Calculated properties

PET-OMat-S (machine-learned potential) gives the (010) face of double perovskite La2CoPtO6 (8.7 Å thick film) a surface formation energy of 1.10 J m⁻².
HSE06+D3(BJ) gives a neutral V_Hf center in Hf2Sn3S10 in P-3m1 (45-atom host supercell, chemical potentials taken from the elemental phases) (remark: doubtful: it includes the strain energy of another functional's geometry) an E_f of 7.82 eV.
PET-OMat-S (machine-learned potential) gives Ir2AgPt3Ni2Al8 in Amm2 (remark: doubtful: it relaxed to a cell whose proportions differ from the given one's by over 8%) a K0 of 159 GPa.
MS-B86bl predicts that the (110) face of MoNi2Al in P4/mmm (7.6 Å thick film) has a D(E) averaged from about 0.2 eV below to about 0.2 eV above EF of 0.787 states/eV per atom.
MACE-MPA-0 (machine-learned potential) predicts that chalcopyrite AgAlS2 has a K0 of 59 GPa.
GGA-PBEsol gives La3AuZn2 in P4/mmm a D(E) averaged from about 0.2 eV below to about 0.2 eV above EF of 0.956 states/eV per atom, a G_VRH of 22.74 GPa, a modulus of elasticity (Hill average) of 60.46 GPa, an elastic stiffness constant C11 of 80.30 GPa, an elastic stiffness constant C12 of 53.35 GPa and an elastic stiffness constant C13 of 47.75 GPa.
HSE06 gives the (110) face of FePt4Pd4 in I4/mmm (5.8 Å thick film) (remark: doubtful: it includes the strain energy of another functional's geometry) a surface formation energy of 1.68 J m⁻².
HSE06 predicts that ordered MnAl0.5Ga0.5Ge in Imma has a D(E) averaged from about 0.4 eV below to about 0.4 eV above EF of 0.269 states/eV per atom, a spin polarization near EF of -12.14 % and a largest atomic spin magnetic moment of 3.949 μB.
r2SCAN+D3(BJ) predicts that a free-standing 2D crystal of NbNi2Te2Se in P2_1/m (1 layer thick) has a ΔHf of -0.38 eV per atom.
GGA-PBEsol predicts that a neutral Mg vacancy in BaMg4In8 in C2/m (26-atom cell, from the pure elements) (remark: doubtful) has an E_f of 0.60 eV.
r²SCAN gives PtZn4Ag4 in Cm a crystal density of 10.51 g/cm3, an average nearest-neighbor distance of 2.620 angstrom, an a of 10.25 angstrom, a unit cell dimension b of 4.252 angstrom, a cell length c of 8.192 angstrom and a conventional-cell β of 128.2 °.
MACE-MPA-0 (machine-learned potential) gives a B_Al center in Sc3InAl2N6 in Pmmm (substituted fraction x = 1/8) a substitution energy E_sub of 2.48 eV.
HSE06 predicts that the (010) face of Ru2Co3Ni2 in Cm (7.1 Å thick film) has a magnetization M of 1.64 Bohr magnetons per atom.
r²SCAN gives Cd substituting for Ag (site 13 of 17) in Ag17Cu3 in P1 (1 in 34) an a of 6.420 angstrom, a unit cell dimension b of 7.561 angstrom, a cell length c of 7.554 angstrom, a doped-site bond distance d_avg, averaged over the 12 nearest neighbours of 2.887 angstrom and an atomic volume change ΔΩ/Ω0 of 0.369 %.
WC predicts that a neutral Ag_Pt center in Mo6PtAg in Pm-3 (32-atom host supercell, chemical potentials taken from the elemental phases) (remark: doubtful: it includes the strain energy of another functional's geometry) has an E_f of 2.04 eV.
vdW-DF2 predicts that a sheet of Cu2CrS4 has an ionization energy of 5.68 eV.